DFT results

[HSE06 hybrid DFT] Mg₃CdAsSe₂I (P1): energy of mixing from Cd4AsSe2I and Mg4AsSe2I in the I-4 structure = -4.369 meV/atom
[r2SCAN+SOC] VW₅Mo₆ (Immm), Nb at the Mo position (next to 2 V and 6 W), 1 in every 12 substituted: density of states within about 0.4 eV of the Fermi level = 0.446 states/eV per atom
[GFN1-xTB (tight binding)] Mo₃SnS₆Se₂ (P3m1), As at the S position (site 2 of 6), 1 in every 18 substituted: density of states within about 0.4 eV of the Fermi level = 0.318 states/eV per atom
[HISS] TaTiWMo₅ (P4₂/mmc): density of states within about 0.4 eV of the Fermi level = 0.532 states/eV per atom
[PET-MAD-S 1.6 (machine-learned potential)] Cu₃Si (C2/m), Bi at the Si position, 1 in every 8 substituted: substitution energy = 1.93 eV
[r2SCAN meta-GGA] Ta₃TiC₂Sn₂ (P3m1), neutral N interstitial defect, 32 atoms per supercell: largest shift of a host atom = 0.298 Å
[DFT (PBEsol)] Pd₄Au₄Ag (I4/mmm), (100) slab, 16.9 Å slab: density of states within about 0.2 eV of the Fermi level = 0.749 states/eV per atom
[DFT (PBEsol)] Ca₂Pt₂Sn (Immm), (100) slab, 8.9 Å slab: density of states within about 0.2 eV of the Fermi level = 0.692 states/eV per atom
[HSE06 hybrid DFT] InBiS₂ (C2/m), (010) slab, 9.3 Å slab: ionization potential = 4.89 eV
[HISS] LiVSi2O6 (C2/c), (001) surface, 9.9 Å film (remark: doubtful: this k-mesh is coarse for a metal): ionization potential = 7.75 eV
[HISS] MnCoGe (P6₃/mmc), (101̄0) slab, 3.5 Å slab (remark: doubtful): work function = 4.60 eV
[SOGGA] Cu3BiSe4 (Pmn21): density of states within about 0.4 eV of the Fermi level = 0.628 states/eV per atom